Calculated properties

[ωB97X-D3(BJ)] reactant-side complex in the gas-phase protolytic ligand exchange NbBr5 + CH3CH(CH3)OH → Nb(CH3CH(CH3)O)Br4 + HBr, spin multiplicity 1: H-Br distance (bond that the reaction forms) = 2.71 Å, H-Br Mayer bond order (bond that the reaction forms) = 0.00
[ωB97X-D3(BJ)] the reactant complex of the gas-phase protolysis TaBr5 + HN(CH3)2 → Ta(N(CH3)2)Br4 + HBr, singlet: H-Br distance (bond that the reaction forms) = 2.81 Å, H-Br Mayer bond order (bond that the reaction forms) = 0.00
[ωB97X-D3(BJ)] pre-reaction complex of the gas-phase protolysis W(OH)Br4 + H2O → W(OH)2Br3 + HBr, multiplicity = 2: H-Br distance (bond that the reaction forms) = 2.70 Å, H-Br Mayer bond order (bond that the reaction forms) = 0.00